Simulation summary

Si(111), with one H on each top Si atom, etch step (*Si)SiH3 + H(g) → *Si• + SiH4(g) (H• breaking the last Si-Si back bond), 1.15 nm² cell / r2SCAN+rVV10 / change in the cell's outward dipole (after the step, with any gaseous product gone, from the surface before the step): -0.01 e Å
SiO2 (amorphous, OH surface density 4.1/nm²), etch step (*O)2SiF2 + HF(g) + MeOH(g) → (*O)SiF3 + *OH + CH3OH(g) (HF breaking the Si-O back bond, with MeOH as the proton's relay; once the site has reacted with 1 HF), attack on the 1.61 Å bond of the Si with pre-reaction bonds to F (1.57, 1.58 Å) and O (1.60, 1.61 Å), in a cell of 1.45 nm² / r2SCAN+rVV10 (remark: one patch of a glass that a learned potential made; one site of one small amorphous model; the surface is metastable, as it has a lower form) / change in the cell's outward dipole (after the step, with any gaseous product gone, from the surface before the step): -0.04 e Å